DFT results

With DFT-LDA, we obtain for CsCl-type NiAl (110) (10.2 Å thin film) (remark: doubtful: it includes the strain energy of another functional's geometry) a surface energy σ of 2.02 J/m^2. With PBE+D3(BJ), we obtain for a sheet of In4TeSe2S in Cm (1 layer) (remark: doubtful) an E_vac − E_VBM of 5.50 eV.